Simulation summary

* Ru2RhAl3 intermetallic (P4/mmm): PET-OMat-S (machine-learned potential) heat of formation -0.8 eV atom⁻¹
* Ti3Ru (Immm), -2% biaxial strain in the (001) plane: HLE17 density of states within about 0.2 eV of the Fermi energy 1.263 states/eV per atom, Fermi-surface average of v_F 2.588 10⁵ m/s
* silver zinc indium sulfide AgZnInS3 (Cm): r2SCAN meta-GGA (remark: without LO-TO splitting) highest phonon wavenumber at q = 0 (without LO–TO splitting) 349 cm-1
* vanadium rhodium germanide VRhGe (F-43m): r2SCAN meta-GGA Poisson's ratio from the Hill-averaged bulk and shear moduli 0.342, longitudinal wave speed c_L in a polycrystal 5.906 km/s, isotropic aggregate V_S 2.893 km/s, Debye temperature (elastic) 384.6 K
* VTa intermetallic (P4/nmm), at the lattice parameters of VW: DFT (PBEsol) basal-plane resistivity scaling figure of merit (ρ_0λ) 4.177 10⁻¹⁶ Ω m², product of resistivity and electron mean free path along the c direction 4.245 10⁻¹⁶ Ω m²
* hafnium zirconium oxide HfZr2O6 (Cm): r2SCAN meta-GGA heat of formation -3.6 eV atom⁻¹
* hafnium vanadium boride HfVB4 (Pmma), superlattice, 2/2 stacking: r2SCAN meta-GGA average volume per atom 9 Å³/atom
* thallium scandium fluoride TlScF6 (R-3), uniaxially strained by +2.4% along [0001]: DFT (PBEsol) average volume per atom 16 Å³/atom
* strontium zinc gallium germanide SrZnGaGe2 (I-4m2): r2SCAN meta-GGA heat of formation -0.4 eV atom⁻¹
* Ag2Pd3Sn2 intermetallic (R3m), at the lattice parameters of Mg2Pd3Sn2: r2SCAN meta-GGA density of states within about 0.2 eV of the Fermi energy 0.300 states/eV per atom
* CrVCoSi (F-43m): DFT (PBEsol) bulk modulus K 253 GPa
* cesium cobalt phosphide CsCo2P2 (I4/mmm), uniaxial [001] strain of +1.6%, laterally clamped: DFT (PBEsol) (remark: without LO-TO splitting) highest phonon wavenumber at q = 0 (without LO–TO splitting) 397 cm-1
* PbSiGe6 (I-4), (001) biaxial strain, ε = +2%: DFT (PBEsol) (remark: without LO-TO splitting) highest phonon wavenumber at q = 0 (without LO–TO splitting) 339 cm-1
* In5Ga2Sb3As4 (R3m), -3.6% uniaxial strain along [0001]: DFT (PBEsol) (remark: without LO-TO splitting) highest phonon wavenumber at q = 0 (without LO–TO splitting) 248 cm-1
* zinc nitride ZnN6 (C2): r2SCAN meta-GGA mean bond length at the Zn site for 4-fold coordination 1.997 angstrom
* Ag2Al intermetallic (Cm): HSEsol density of states within about 0.2 eV of the Fermi energy 0.216 states/eV per atom
* Sn3Se3S2Te (P1): r2SCAN+rVV10 density ρ 5.466 g/cc, mean distance to the closest neighbouring atom 2.654 angstrom, a-axis lattice constant 6.613 angstrom, b-axis lattice constant 6.614 angstrom, c-axis lattice parameter 7.335 angstrom, average distance from the Sn site to its 6 nearest neighbors 2.707 angstrom
* CaPbF4 (P4/mmm): r2SCAN meta-GGA average volume per atom 15 Å³/atom
* Cd3Zn2Se2S2Te (Imm2): DFT (PBEsol) heat of formation -0.6 eV atom⁻¹
* InGa2AlSbAs3 (Amm2): r2SCAN meta-GGA heat of formation -0.4 eV atom⁻¹
* yttrium scandium aluminum nitride YSc6AlN8 (Cmmm): PET-MAD-S 1.6 (machine-learned potential) average volume per atom 11 Å³/atom
* Au2AsPO8 (C2), +1.2% uniaxial strain along [010]: SCAN+rVV10 (remark: doubtful: it relaxed to a cell whose proportions differ from the given one's by over 8%) strain energy -0.049 meV/atom, longitudinal stress in uniaxial tension (+) or compression (−) 0.100 GPa
* ZrTaNbRu3 (P4mm): MACE-MPA-0 (machine-learned potential) C44 36.77 GPa, Poisson's ratio from the Hill-averaged bulk and shear moduli 0.385, longitudinal wave speed c_L in a polycrystal 4.843 km/s, isotropic aggregate V_S 2.091 km/s, Debye temperature (elastic) 275.0 K
* HfZrS3Se (Pm), uniaxially strained by +1% along [001]: HSE06+D3 (remark: without LO-TO splitting) highest phonon wavenumber at q = 0 (without LO–TO splitting) 324 cm-1
* BiAuOSe (Cmme), at the lattice parameters of YAuOSe: MACE-MPA-0 (machine-learned potential) (remark: without LO-TO splitting) highest phonon wavenumber at q = 0 (without LO–TO splitting) 410 cm-1
* SnGe2Si5 (Pmm2): r2SCAN meta-GGA lowest q = 0 optical phonon frequency ν_opt (minus sign if imaginary) 75.08 cm-1
* LiN3 (R-3m): DFT-LDA computed band-gap energy 3.5 eV
* Ca2SnS3 (P-3m1): DFT (PBEsol) (remark: doubtful) average electron effective mass 0.32 m0
* iridium platinum germanide IrPtGe (F-43m): PET-OMat-S (machine-learned potential) average volume per atom 16 Å³/atom
* titanium zirconium molybdenum silicide TiZrMo2Si2 (I4mm): r2SCAN+SOC density of states within about 0.2 eV of the Fermi energy 0.535 states/eV per atom
* silver manganese gallium telluride AgMn2GaTe4 (I-42m): r2SCAN meta-GGA harmonic mean of the directional hole effective masses 0.650 m0, maximum site-projected spin moment 4.440 μB
* KNa2Ag3SbP (R3m): HSE06 hybrid DFT heat of formation -0.3 eV atom⁻¹